Computed values

Formula	Space group	Method	Electronic DOS at the Fermi energy [per eV per atom]
AlB2-type terbium diboride	-	DFT-r2SCAN	0.30
RuMg4Y9	P63/mmc	DFT-r2SCAN	0.85
Co4Fe3	R-3m	DFT-r2SCAN	0.46
ZnCu3Ba2	Fmmm	DFT-r2SCAN	0.64
CaMg4Au5	P4/mmm	DFT-r2SCAN	0.33
NaGe6As6	C2/m	DFT-r2SCAN	0.32
CaSr2Si6	P6/mmm	DFT-r2SCAN	0.55
Cu2Pd7Ba3	R-3m	DFT-r2SCAN	0.18